rhombohedral bismuth (011̄5) on a cubic titanium cobalt antimonide (100) substrate was studied in r2SCAN+rVV10 (remark: this method failed a lab check: work of separation), where its work of interfacial separation equals 1.37 J m⁻².

tetragonal cobalt distannide (101) on a triclinic In₄Sn₃O₁₂ (011̄) substrate was studied in r2SCAN+rVV10 (remark: this method failed a lab check: work of separation), where its work of interfacial separation equals 1.11 J m⁻².

C49 zirconium disilicide (021) on a tetragonal molybdenum monoboride (001) substrate was studied in r2SCAN+rVV10, where its work of interfacial separation equals 3.14 J m⁻², its minimum interfacial distance equals 1.89 Å and its contact potential difference equals 0.27 eV.

Within r2SCAN+rVV10, tetragonal TiGa₃ (001) on a tetragonal BaNb₇O₉ (001) substrate is found to have a work of interfacial separation of 1.57 J m⁻², a minimum interfacial distance of 2.14 Å and a contact potential difference of 1.32 eV.

Within r2SCAN+rVV10, I-42d ZnGeAs2(110) on I-42d CuInSe2(110) is found to have a work of separation (WoS) of 1.32 J m⁻², a minimum distance across the interface of 2.35 Å and a potential energy step across the interfacial dipole layer of 0.04 eV.

zirconia (1̄11) (baddeleyite structure) covered by titanium aluminide (101) was studied in r2SCAN+rVV10 (remark: this method failed a lab check: a work of adhesion's change between two substrates), where its work of separation (WoS) equals 1.57 J m⁻², its Wad (capped at 2γ_metal) equals 1.57 J m⁻² and its wetting angle equals 104 °.

Within r2SCAN+rVV10, orthorhombic GeAsSe (001) on an orthorhombic Si₂CN₄ (100) substrate is found to have a work of interfacial separation of 0.27 J m⁻², a minimum interfacial distance of 1.86 Å and a dipole potential step across the interface of -0.35 eV.

Within r2SCAN+rVV10, Fm-3m ZrO2(111) on R-3m LiRhO2(0001) is found to have a work of interfacial separation of 0.61 J m⁻², a minimum interfacial distance of 1.99 Å and a dipole potential step across the interface of 0.69 eV.